When tetragonal Li4OBr2 [I4/mmm, #139] is calculated with GGA-PBE, the density is 3.13 g/cm³ and the cohesive energy is 3.43 eV/atom. When Be2CO4 [I-42d] is calculated with GGA-PBE, the density is 3.16 g/cm³, the energy above competing phases is 256 meV/atom and the cohesive energy is 5.86 eV/atom. When trigonal Mn5LuTe8 [P3m1, #156] is calculated with r²SCAN+rVV10, the density is 6.53 g/cm³, the energy above competing phases is 45 meV/atom and the cohesive energy is 3.64 eV/atom. We ran r²SCAN+rVV10 on LaThAsN4 [P21] and found that its density is 7.66 g/cm³ and its cohesive energy is 5.78 eV/atom. When vacancy-ordered double perovskite Rb2TeBr6 [Fm-3m] is calculated with GGA-PBE, the density is 3.77 g/cm³, the energy above competing phases is -58 meV/atom and the cohesive energy is 2.42 eV/atom. When orthorhombic Zr3MgBa4O11 [Amm2, #38] is calculated with r²SCAN, the density is 5.69 g/cm³ and the cohesive energy is 6.40 eV/atom. We ran GGA-PBE on hexagonal GaCoU [P-62m, #189] and found that its density is 12.24 g/cm³, its energy above competing phases is -27 meV/atom, its cohesive energy is 4.96 eV/atom and its states at Fermi level is 1.50 per eV per atom. As measured, GaCoU (P-62m) has a density of 11.96 g/cm³ (300 K). We ran GGA-PBE on Cs5CuSe3 [Pmm2] and found that its density is 3.46 g/cm³, its energy above competing phases is 51 meV/atom and its cohesive energy is 2.59 eV/atom. We ran vdW-DF-cx on monoclinic SnRaSe2 [Cm, #8] and found that its density is 6.54 g/cm³ and its energy above competing phases is -4 meV/atom. We ran r²SCAN on cubic TiZrBa2O6 [Fm-3m, #225] and found that its density is 6.16 g/cm³, its energy above competing phases is 1 meV/atom and its cohesive energy is 6.65 eV/atom. We ran r²SCAN on tetragonal MnCr [P4/nmm, #129] and found that its density is 6.28 g/cm³, its cohesive energy is 3.33 eV/atom and its states at Fermi level is 0.523 per eV per atom. When ZnAl2Te4 [Pc] is calculated with r²SCAN, the density is 4.78 g/cm³, the energy above competing phases is 6 meV/atom and the cohesive energy is 3.11 eV/atom. Experiment gives ZnAl2Te4 (defect chalcopyrite (uncertain), I-4) a density of 4.95 g/cm³.